Calculated properties

According to DFT (r2SCAN), Sn4AlMg3Ba2 (space group P-4m2) has an elastic constant C11 of 61.2 GPa, an elastic constant C12 of 38.0 GPa, an elastic constant C13 of 25.3 GPa, an elastic constant C33 of 79.6 GPa, an elastic constant C44 of 29.3 GPa and an elastic constant C66 of 21.6 GPa.
At the DFT (r2SCAN) level, Ag2HgSiSeS3 (space group Cm) shows an elastic constant C11 of 93.7 GPa, an elastic constant C12 of 36.0 GPa, an elastic constant C13 of 51.2 GPa, an elastic constant C22 of 68.9 GPa, an elastic constant C23 of 42.0 GPa and an elastic constant C33 of 69.1 GPa.
According to DFT (r2SCAN), AuRu(PO4)2 (space group P-1) has an elastic constant C44 of 35.5 GPa, an elastic constant C55 of 53.4 GPa, an elastic constant C66 of 40.6 GPa, an elastic constant C14 of -10.5 GPa, an elastic constant C15 of -33.9 GPa and an elastic constant C16 of 0.6 GPa.
According to r²SCAN+rVV10, Au2Cs2Se3 (space group C2/c) has an elastic constant C44 of 5.0 GPa, an elastic constant C55 of 6.6 GPa, an elastic constant C66 of 7.2 GPa, an elastic constant C15 of -0.7 GPa, an elastic constant C25 of 6.3 GPa and an elastic constant C35 of 3.1 GPa.
According to r²SCAN+U, melilite-type FeBa2Ge2O7 has an elastic constant C11 of 128 GPa, an elastic constant C12 of 68.8 GPa, an elastic constant C13 of 55.3 GPa, an elastic constant C33 of 113 GPa, an elastic constant C44 of 30.7 GPa and an elastic constant C66 of 39.0 GPa.
At the DFT (r2SCAN) level, Ba2HoB2O6Cl (space group P21/m) shows an elastic constant C11 of 183 GPa, an elastic constant C12 of 44.0 GPa, an elastic constant C13 of 54.9 GPa, an elastic constant C22 of 163 GPa, an elastic constant C23 of 57.2 GPa and an elastic constant C33 of 86.9 GPa.
At the r²SCAN+U level, SnNi2BiO6 (space group R3) shows an elastic constant C15 of 5.2 GPa.
According to r²SCAN+rVV10, VPbO3Cl (space group Pnma) has an elastic constant C44 of 37.9 GPa, an elastic constant C55 of 18.6 GPa and an elastic constant C66 of 4.6 GPa.
At the DFT (r2SCAN) level, BiLaO3 (space group C2/c) shows an elastic constant C44 of 22.8 GPa, an elastic constant C55 of 29.9 GPa, an elastic constant C66 of 14.3 GPa, an elastic constant C15 of 3.7 GPa, an elastic constant C25 of 7.6 GPa and an elastic constant C35 of -2.6 GPa.
According to r²SCAN+rVV10, AlBa3S4Cl (space group Pnma) has an elastic constant C11 of 71.6 GPa, an elastic constant C12 of 29.6 GPa, an elastic constant C13 of 29.0 GPa, an elastic constant C22 of 93.3 GPa, an elastic constant C23 of 35.3 GPa and an elastic constant C33 of 67.7 GPa.
According to DFT (r2SCAN), BaAgIn2 (space group Cmcm) has an elastic constant C11 of 69.5 GPa, an elastic constant C12 of 29.4 GPa, an elastic constant C13 of 37.3 GPa, an elastic constant C22 of 53.9 GPa, an elastic constant C23 of 19.9 GPa and an elastic constant C33 of 63.6 GPa.
At the DFT (r2SCAN) level, GaAuCu2 (space group Pmmn) shows an elastic constant C11 of 219 GPa, an elastic constant C12 of 118 GPa, an elastic constant C13 of 122 GPa, an elastic constant C22 of 185 GPa, an elastic constant C23 of 118 GPa and an elastic constant C33 of 190 GPa.
At the r²SCAN+rVV10 level, NbH10C4OS2Cl3 (space group P1) shows an elastic constant C11 of 18.0 GPa, an elastic constant C12 of 8.8 GPa, an elastic constant C13 of 6.3 GPa, an elastic constant C22 of 21.8 GPa, an elastic constant C23 of 4.3 GPa and an elastic constant C33 of 26.3 GPa.
At the r²SCAN+rVV10 level, TiCuTlTe3 (space group P21/m) shows an elastic constant C44 of 21.4 GPa, an elastic constant C55 of 18.5 GPa, an elastic constant C66 of 23.1 GPa, an elastic constant C15 of 2.7 GPa, an elastic constant C25 of -1.3 GPa and an elastic constant C35 of 14.3 GPa.
At the DFT (r2SCAN) level, AlF3 (space group Pm-3m) shows an elastic constant C11 of 324 GPa, an elastic constant C12 of 42.6 GPa and an elastic constant C44 of 59.2 GPa.
At the r²SCAN+rVV10 level, BaAu2SiSeS3 (space group P1) shows an elastic constant C24 of -3.7 GPa, an elastic constant C25 of 0.0 GPa, an elastic constant C26 of 0.4 GPa, an elastic constant C34 of -3.5 GPa, an elastic constant C35 of -0.6 GPa and an elastic constant C36 of -1.1 GPa.